With PBEsol on rescaled r²SCAN geometries, we obtain for the pair formed by an off-center S_Al substitutional defect and an interstitial O atom in aluminum (Al) [No. 225] (cell with 108 lattice sites, solute–solute distance 2.94 Å, 1 bridging host atom, O 4-fold and S 3-fold coordinated to Al) (remark: not checked against measurements; takes r2SCAN's k-mesh correction, which is too large for this functional; may include binding to the vacancy beside S) a binding energy of the complex (positive if association is favoured) of 0.211 eV.
With RPBE on r²SCAN+rVV10 geometries, we obtain for one Ca atom on free-standing graphene with a hexavacancy (one ring removed) (remark: the same calculation in r2SCAN+rVV10 missed its lab check) a binding energy at the global-minimum site with respect to the free atom, positive if bound of 6.49 eV and an energy change from an adatom on the pristine sheet to the most stable site of -6.14 eV.
With RPBE on r²SCAN+rVV10 geometries, we obtain for one Rh atom on free-standing pristine monolayer 1T-PtS2 (remark: the same calculation in r2SCAN+rVV10 missed its lab check) a binding energy at the global-minimum site with respect to the free atom, positive if bound of 2.61 eV.
With r²SCAN+rVV10, we obtain for lone tungsten atom on a free-standing one-layer GaSe membrane with one missing Se atom in the top face (remark: this method missed its lab check) a binding energy at the global-minimum site with respect to the free atom, positive if bound of 6.48 eV, a transition-state energy for penetration relative to the free atom of -1.29 eV, an adsorption energy at the most stable site relative to bulk W, negative if more stable than the bulk of 1.88 eV, a transition-state energy of through-layer migration, bulk tungsten as reference of 7.07 eV, an energy change from an adatom on the pristine sheet to the most stable site of -5.49 eV and an E_TS for penetration vs. adatom on the pristine sheet of -0.30 eV.
With rev-vdW-DF2 on r²SCAN+rVV10 geometries, we obtain for a lone iridium (Ir) atom on free-standing pristine monolayer 1H-WSe2, lattice stretched 2% in both in-plane directions (remark: the same calculation in r2SCAN+rVV10 missed its lab check) a binding energy at the global-minimum site with respect to the free atom, positive if bound of 3.59 eV.
Calculations on one Li atom on free-standing monolayer 1T-ZrS2 with one S vacancy in the upper face with rev-vdW-DF2 on r²SCAN+rVV10 geometries (remark: the same calculation in r2SCAN+rVV10 missed its lab check) yield a binding energy at the global-minimum site with respect to the free atom, positive if bound of 2.95 eV, a transition-state energy for penetration relative to the free atom of -0.93 eV, an energy change from an adatom on the pristine sheet to the most stable site of 0.08 eV and an E_TS for penetration vs. adatom on the pristine sheet of 2.10 eV.
With rev-vdW-DF2 on r²SCAN+rVV10 geometries, we obtain for one Sr atom on a perfect GaS monolayer without a substrate (remark: the same calculation in r2SCAN+rVV10 missed its lab check) a binding energy at the global-minimum site with respect to the free atom, positive if bound of 1.51 eV and a transition-state energy for penetration relative to the free atom of 1.81 eV.
Calculations on a single W atom on a free-standing 1H-MoS2 sheet one layer thick, with one S vacancy on its upper face, stretched 4% biaxially with HSE06+rVV10 on r²SCAN+rVV10 geometries (remark: the same calculation in r2SCAN+rVV10 missed its lab check) yield a binding energy at the global-minimum site with respect to the free atom, positive if bound of 6.17 eV, a transition-state energy for penetration relative to the free atom of -4.04 eV, an energy change from an adatom on the pristine sheet to the most stable site of -1.05 eV and an E_TS for penetration vs. adatom on the pristine sheet of 1.08 eV.